{"formula": "Sr3ScAs3", "sg": "Cmce", "xc": "r²SCAN+SOC", "SOC-induced valence-band spin splitting [meV]": 0.00, "valence-band spin-splitting coefficient α [eV Å]": 0.00, "CB spin splitting [meV]": 0.00, "SOC-induced spin-splitting parameter α (conduction band) [eV Å]": 0.00}
{"formula": "rhabdophane-type LaPO4", "xc": "r²SCAN+SOC", "SOC-induced valence-band spin splitting [meV]": 0.00, "CB spin splitting [meV]": 15, "SOC-induced spin-splitting parameter α (conduction band) [eV Å]": 0.10}
{"formula": "Ba8AgAs5", "sg": "I-4", "xc": "r²SCAN+SOC", "SOC-induced valence-band spin splitting [meV]": 76, "CB spin splitting [meV]": 10}
{"formula": "GeO2", "sg": "I4/m", "xc": "r²SCAN+SOC", "SOC-induced valence-band spin splitting [meV]": 0.00, "valence-band spin-splitting coefficient α [eV Å]": 0.00, "CB spin splitting [meV]": 0.00, "SOC-induced spin-splitting parameter α (conduction band) [eV Å]": 0.00}
{"formula": "CaAg2ZrF8", "sg": "I-4", "xc": "r²SCAN+SOC", "SOC-induced valence-band spin splitting [meV]": 0.00, "CB spin splitting [meV]": 0.00}
{"formula": "C25H32N2O7", "sg": "P1", "xc": "r²SCAN+SOC", "SOC-induced valence-band spin splitting [meV]": 0.00, "CB spin splitting [meV]": 0.00}
{"formula": "Tl2Sc2SnSe6", "sg": "C2/m", "xc": "r²SCAN+SOC", "SOC-induced valence-band spin splitting [meV]": 0.00, "valence-band spin-splitting coefficient α [eV Å]": 0.00, "CB spin splitting [meV]": 0.00, "SOC-induced spin-splitting parameter α (conduction band) [eV Å]": 0.00}
{"formula": "Nb2Co2InSb", "sg": "I-42d", "xc": "r²SCAN+SOC", "SOC-induced valence-band spin splitting [meV]": 0.00, "CB spin splitting [meV]": 0.00, "SOC-induced spin-splitting parameter α (conduction band) [eV Å]": 0.09}
{"formula": "Li3CuAt4", "sg": "I-42m", "xc": "r²SCAN+SOC", "SOC-induced valence-band spin splitting [meV]": 0.00, "CB spin splitting [meV]": 0.00}
{"formula": "BaGa2I4", "sg": "C2/m", "xc": "r²SCAN+SOC", "SOC-induced valence-band spin splitting [meV]": 0.00, "valence-band spin-splitting coefficient α [eV Å]": 0.00, "CB spin splitting [meV]": 0.00, "SOC-induced spin-splitting parameter α (conduction band) [eV Å]": 0.00}
{"formula": "CsTlO2", "sg": "R-3m", "xc": "r²SCAN+SOC", "SOC-induced valence-band spin splitting [meV]": 0.00, "valence-band spin-splitting coefficient α [eV Å]": 0.00, "CB spin splitting [meV]": 0.00, "SOC-induced spin-splitting parameter α (conduction band) [eV Å]": 0.00}
{"formula": "K3Hg2Cl2F5", "sg": "I4/mmm", "xc": "r²SCAN+SOC", "SOC-induced valence-band spin splitting [meV]": 0.00, "valence-band spin-splitting coefficient α [eV Å]": 0.00, "CB spin splitting [meV]": 0.00, "SOC-induced spin-splitting parameter α (conduction band) [eV Å]": 0.00}
{"formula": "C16H19NO3", "sg": "P-1", "xc": "r²SCAN+SOC", "SOC-induced valence-band spin splitting [meV]": 0.00, "valence-band spin-splitting coefficient α [eV Å]": 0.00, "CB spin splitting [meV]": 0.00, "SOC-induced spin-splitting parameter α (conduction band) [eV Å]": 0.00}
{"formula": "GaNbO4", "sg": "Pnc2", "xc": "r²SCAN+SOC", "SOC-induced valence-band spin splitting [meV]": 7, "CB spin splitting [meV]": 79}
{"formula": "BaP3", "sg": "C2/m", "xc": "r²SCAN+SOC", "SOC-induced valence-band spin splitting [meV]": 0.00, "valence-band spin-splitting coefficient α [eV Å]": 0.00, "CB spin splitting [meV]": 0.00, "SOC-induced spin-splitting parameter α (conduction band) [eV Å]": 0.00}
{"formula": "Tl2CrO4", "sg": "Pnma", "xc": "r²SCAN+SOC", "SOC-induced valence-band spin splitting [meV]": 0.00, "valence-band spin-splitting coefficient α [eV Å]": 0.00, "CB spin splitting [meV]": 0.00, "SOC-induced spin-splitting parameter α (conduction band) [eV Å]": 0.00}